Computed values

strontium disulfide (space group I4/mcm), under 4.5 GPa by HSE12 → theoretical direct band gap 3.194 eV